Computed values

At the r2SCAN+rVV10 level, Sb<sub>42</sub>Se<sub>58</sub> glass (remark: a learned potential made the glass) shows a harmonic heat capacity (500 K) of 0.254 J/(g K) and a harmonic heat capacity (600 K) of 0.255 J/(g K).

At the r2SCAN+rVV10 level, Ge<sub>44</sub>Se<sub>6</sub>Te<sub>50</sub> glass (remark: a learned potential made the glass) shows a harmonic heat capacity (100 K) of 0.194 J/(g K), a harmonic heat capacity (150 K) of 0.220 J/(g K), a harmonic heat capacity (200 K) of 0.231 J/(g K), a harmonic heat capacity (250 K) of 0.237 J/(g K), a harmonic heat capacity (300 K) of 0.240 J/(g K) and a harmonic heat capacity (400 K) of 0.244 J/(g K).

According to r2SCAN+rVV10, amorphous Ge54Si26Ti20 oxide (remark: a learned potential made the glass) has a harmonic heat capacity (100 K) of 0.238 J/(g K), a harmonic heat capacity (150 K) of 0.351 J/(g K), a harmonic heat capacity (200 K) of 0.442 J/(g K), a harmonic heat capacity (250 K) of 0.515 J/(g K), a harmonic heat capacity (300 K) of 0.573 J/(g K) and a harmonic heat capacity (400 K) of 0.657 J/(g K).

At the r2SCAN+rVV10 level, Si–C–N–H glass (27 at.% Si, 48 at.% C, 10 at.% N and 15 at.% H, 2.221 g/cc) (remark: a learned potential made the glass) shows a harmonic heat capacity (500 K) of 1.16 J/(g K) and a harmonic heat capacity (600 K) of 1.27 J/(g K).